r2SCAN+rVV10 gives P4/mcc NbTe4(110) on I4/mmm Ca2ZnN2(110) a closest atomic contact across the interface of 2.25 Å and an interface dipole of 0.618 eV.

r2SCAN+rVV10 predicts that orthorhombic GeF2(101) covered by hexagonal Ru(10-10) has a closest atomic contact across the interface of 2.16 Å and an interface dipole of 0.432 eV.

r2SCAN+rVV10 gives orthorhombic Pb3O4(100) covered by 1T-PtTe2(0001), lattice match 2 a closest atomic contact across the interface of 2.96 Å and an interface dipole of -0.298 eV.

r2SCAN+rVV10 gives I41/amd Mo2N(001) on I41md TaAs(001) a closest atomic contact across the interface of 2.21 Å and a work function of Mo2N minus that of TaAs of -0.754 eV.

r2SCAN+rVV10 predicts that zircon-type HfSiO4(110) covered by cubic HfC(100) has a closest atomic contact across the interface of 2.25 Å and an interface dipole of -0.464 eV.

r2SCAN+rVV10 gives orthorhombic As2SO6(001) covered by cubic TiW(100) [bcc (100)] a closest atomic contact across the interface of 1.80 Å and an interface dipole of -2.50 eV.

r2SCAN+rVV10 predicts that P4mm BaTiO3(100) on Pn-3m Cu2O(110) has a closest atomic contact across the interface of 1.86 Å.

r2SCAN+rVV10 predicts that orthorhombic RuSb2(101) covered by monoclinic Nb2Se(001) has a closest atomic contact across the interface of 2.50 Å and an interface dipole of -1.01 eV.

r2SCAN+rVV10 predicts that cubic RbMnF3(110) covered by cubic Ni3Ge(110) has a closest atomic contact across the interface of 1.91 Å and an interface dipole of 0.284 eV.

r2SCAN+rVV10 predicts that tetragonal SnO2(100) covered by hexagonal Cd(0001) has a closest atomic contact across the interface of 2.26 Å and an interface dipole of -2.14 eV.

r2SCAN+rVV10 gives InSe(0001) (P63/mmc) covered by cubic Si(111) a closest atomic contact across the interface of 2.34 Å.

r2SCAN+rVV10 gives Imm2 Cu2SnTe3(010) on I4/mmm BaO2(110), fit 3 a closest atomic contact across the interface of 2.29 Å and an interface dipole of 1.69 eV.

r2SCAN+rVV10 gives P63/mmc Ti(0001) on C2/c BiVO4(110) a closest atomic contact across the interface of 1.86 Å and an interface dipole of 0.991 eV.

r2SCAN+rVV10 predicts that Pm-3m NbO(110) on I4/mmm Bi2O2Se(103) has a closest atomic contact across the interface of 1.98 Å and an interface dipole of -1.02 eV.

r2SCAN+rVV10 gives hexagonal GaS(0001) covered by cubic ScAl3(100) a closest atomic contact across the interface of 2.78 Å and an interface dipole of -0.334 eV.

r2SCAN+rVV10 gives P63mc MoN(11-20) on R3m ZrCl2(0001) a closest atomic contact across the interface of 2.80 Å and an interface dipole of 0.562 eV.

r2SCAN+rVV10 gives cubic Si(111) covered by trigonal Er2O2Se(0001), lattice match 2 a closest atomic contact across the interface of 1.74 Å.

r2SCAN+rVV10 predicts that P42/mnm RuO2(101) on Pbcm TlF(001), fit 2 has a closest atomic contact across the interface of 2.07 Å and an interface dipole of 0.971 eV.

r2SCAN+rVV10 gives P4/nmm HfSiS(001) on P6322 SrTa4O11(11-22) a closest atomic contact across the interface of 2.16 Å and an interface dipole of 0.305 eV.

r2SCAN+rVV10 predicts that tetragonal MgF2(100) covered by face-centered cubic Al(111) has a closest atomic contact across the interface of 2.19 Å and an interface dipole of -0.00250 eV.

r2SCAN+rVV10 predicts that orthorhombic KO(111) covered by orthorhombic Cu3Sn(100) has a closest atomic contact across the interface of 3.13 Å and an interface dipole of 2.62 eV.

r2SCAN+rVV10 predicts that cubic Si(111) covered by trigonal CaMg2N2(0001) has a closest atomic contact across the interface of 1.73 Å.

r2SCAN+rVV10 predicts that cubic InP(110) covered by face-centered cubic Au(110) has a closest atomic contact across the interface of 2.34 Å and an interface dipole of 0.411 eV.

r2SCAN+rVV10 predicts that monoclinic Ni3Sn4(100) covered by MgCu2-type YPt2(100) has a closest atomic contact across the interface of 2.49 Å.